Formula; Symmetry; Case; Functional; Remark; Result
trigonal CuInP2Se6; P-31c; -; r²SCAN+rVV10; -; "closest P–Se contact distance 2.20 angstrom; closest Cu–Se contact distance 2.67 angstrom; closest In–Se contact distance 2.77 angstrom"
triclinic YPSe3S; P-1; -; r²SCAN+rVV10 and r²SCAN; -; "centre of the most intense infrared absorption band 516 cm^-1; IR intensity of the most intense mode 321 km/mol; total infrared intensity 1429 km/mol; ω_LO,max 533 cm^-1"
post-aragonite SrCO3; Pmmn; holes; HSE06+SOC; -; "Seebeck coefficient α for a doping density of 1e+18/cm³ at 900 K 775 μV/K; Seebeck coefficient α for a doping density of 1e+19/cm³ at 900 K 576 μV/K; Seebeck coefficient α for a doping density of 1e+20/cm³ at 900 K 379 μV/K; Seebeck coefficient α for a doping density of 1e+21/cm³ at 900 K 191 μV/K"
La3AuO6; P2/m; electrons; r²SCAN+SOC; -; "Seebeck coefficient α for a doping density of 1e+18/cm³ at 900 K -704 μV/K; Seebeck coefficient α for a doping density of 1e+19/cm³ at 900 K -506 μV/K; Seebeck coefficient α for a doping density of 1e+20/cm³ at 900 K -309 μV/K; Seebeck coefficient α for a doping density of 1e+21/cm³ at 900 K -123 μV/K"
trigonal ordered Mg0.5Cd0.5Te; P3m1; -; r2SCAN meta-GGA; -; "Fröhlich effective mass for holes 0.74 m_0; m_e* (Fröhlich model) 0.15 m_0"
BaLaMnN4; P21/m; -; r2SCAN meta-GGA; -; "Fröhlich coupling constant α for electrons 3.69; binding energy of the electron polaron 137 meV; Fröhlich coupling constant α for holes 4.52; binding energy of the hole polaron 171 meV; average ħω_LO 34 meV"
monoclinic LaSc3S6; P21/m; n-type conduction; r²SCAN+SOC; The undoped crystal's own electrons and holes change the coefficient by 10 μV/K or more up to 10¹⁸ per cm³ at 900 K, and the second set's often at heavier doping and lower temperature too. Those values hang on the gap, and on giving electrons and holes the same relaxation time. r2SCAN usually makes a gap too narrow. HSE06 gives these bands a gap of 1.45 eV; "maximum S²σ/τ at 300 K 4.1 ×10¹⁰ W/(m K² s); maximum S²σ/τ at 600 K 9.4 ×10¹⁰ W/(m K² s); maximum S²σ/τ at 900 K 14 ×10¹⁰ W/(m K² s)"
SrSc2O4; Pnma; at 600 K; r2SCAN meta-GGA; -; "frequency ω at which the normalized cumulative κ_L reaches 50% 88 cm^-1; frequency ω at which the normalized cumulative κ_L reaches 90% 262 cm^-1"
trigonal SrMn2Sb2; P-3m1; for T = 300 K; r²SCAN+rVV10; -; "median MFP of heat-carrying phonons 35 nm; thermal-conductivity-weighted median phonon group velocity 1.9 km s⁻¹; median relaxation time τ of the heat carriers 19 ps"
La2Rh5B4; Fmmm; -; r2SCAN meta-GGA; -; phonon energy at which the cumulative resistivity at 77 K reaches 50% of its total 13 meV
Bi2In3S7; Cmc21; -; r²SCAN+rVV10; -; "maximum phonon wavenumber 310 cm^-1; mean phonon frequency 152 cm^-1; Θ_D from the first moment of the phonon DOS 291 K; width of the largest phonon bandgap 0 cm^-1; vibrational energy at 0 K 28.3 meV/atom; c_v at 298 K 0.287 J/g·K"
hexagonal ordered W0.5Mo0.5TeS; P-6m2; for T = 600 K; r²SCAN+rVV10; -; "median speed of the phonons responsible for heat conduction along the easiest heat-flow direction 2.1 km s⁻¹; median lifetime of heat-carrying phonons along the direction of highest thermal conductivity 24 ps"
hexagonal SnNb3S6; P6322; -; PBEsol+SOC; -; high-energy cut-off of the phonon spectrum 50 meV
triclinic Lu2V2O7; P1; -; r²SCAN+U; without LO-TO splitting; highest-frequency Γ mode without LO–TO splitting 850 cm^-1
triclinic Zr11VO24; P1; -; r²SCAN+U and HSE06; -; "maximum squared thickness-shear coupling factor 0.6 %; highest transverse thin-film piezoelectric coefficient e_31,f 0.37 C/m2; energy-harvesting figure of merit FOM_max 0.74 GPa"
AgAlGeO4; I-4; at 600 K; r2SCAN meta-GGA; -; "κ_L along a 1.7 W/m-K; lattice thermal conductivity κ_l in the b direction 1.7 W/m-K; lattice thermal conductivity along the c axis 1.4 W/m-K"
trigonal LiYCu2P2; P-3m1; valence-band holes; r²SCAN+SOC; The undoped crystal's own electrons and holes change the coefficient by 10 μV/K or more up to 10²⁰ per cm³ at 300 K, up to 10²¹ at 600 K and up to 10²¹ at 900 K, and the second set's often at heavier doping and lower temperature too. Those values, of which some even have their sign reversed, hang on the overlap, and on giving electrons and holes the same relaxation time. r2SCAN can close a real gap. HSE06 gives these bands no gap; "Seebeck coefficient α for a doping density of 1e+18/cm³ at 600 K -13 μV/K; Seebeck coefficient α for a doping density of 1e+19/cm³ at 600 K -13 μV/K; Seebeck coefficient α for a doping density of 1e+20/cm³ at 600 K -10 μV/K; Seebeck coefficient α for a doping density of 1e+21/cm³ at 600 K 37 μV/K"
Ag3FeV2O8; C2/c; -; r²SCAN+U and HSE06; -; static dielectric constant ε_0 15
monoclinic FeTaO4; P2/c; -; r²SCAN+U; -; "vibrational Helmholtz energy A_vib at 50 K 70 meV/atom; vibrational Helmholtz energy A_vib at 100 K 69 meV/atom; vibrational Helmholtz energy A_vib at 200 K 61 meV/atom; vibrational Helmholtz energy A_vib at 298 K 46 meV/atom; vibrational Helmholtz energy A_vib at 600 K -34 meV/atom; vibrational Helmholtz energy A_vib at 1000 K -197 meV/atom"
orthorhombic BaSrMgBi2; Cmc21; for T = 600 K; r²SCAN+rVV10; -; "κ_L along a 1.0 W/m-K; lattice thermal conductivity κ_l in the b direction 0.66 W/m-K; lattice thermal conductivity along the c axis 0.56 W/m-K"
monoclinic PtSeS; P21/m; for T = 300 K; r²SCAN+rVV10; -; "κ_L along a 2.9 W/m-K; lattice thermal conductivity κ_l in the b direction 78 W/m-K; lattice thermal conductivity along the c axis 67 W/m-K"
trigonal Nb10Ga6C; P-31m; -; r2SCAN meta-GGA; -; "rms vibrational amplitude of niobium along a single axis at T = 298 K 0.063 angstrom; rms vibrational amplitude of gallium along a single axis at T = 298 K 0.070 angstrom; rms vibrational amplitude of carbon along a single axis at T = 298 K 0.070 angstrom"
monoclinic Sr6Se5S; C2/m; n-type conduction; r²SCAN+SOC; -; "Seebeck coefficient α for a doping density of 1e+18/cm³ at 900 K -633 μV/K; Seebeck coefficient α for a doping density of 1e+19/cm³ at 900 K -435 μV/K; Seebeck coefficient α for a doping density of 1e+20/cm³ at 900 K -241 μV/K; Seebeck coefficient α for a doping density of 1e+21/cm³ at 900 K -82 μV/K"
ScInTe3; Cmc21; -; r²SCAN+SOC; The undoped crystal's own electrons and holes change the coefficient by 10 μV/K or more up to 10¹⁸ per cm³ at 600 K and up to 10¹⁹ at 900 K, and the second set's often at heavier doping and lower temperature too. Those values hang on the gap, and on giving electrons and holes the same relaxation time. r2SCAN usually makes a gap too narrow. HSE06 gives these bands a gap of 0.86 eV; "relaxation-time-normalized electrical conductivity of the undoped crystal parallel to the a axis at 300 K 0.00016 ×10¹⁸ per Ω m s; relaxation-time-normalized electrical conductivity of the undoped crystal parallel to the a axis at 600 K 0.047 ×10¹⁸ per Ω m s; relaxation-time-normalized electrical conductivity of the undoped crystal parallel to the a axis at 900 K 0.40 ×10¹⁸ per Ω m s; σ_b/τ (undoped, 300 K) 0.00010 ×10¹⁸ per Ω m s; σ_b/τ (undoped, 600 K) 0.028 ×10¹⁸ per Ω m s; σ_b/τ (undoped, 900 K) 0.22 ×10¹⁸ per Ω m s"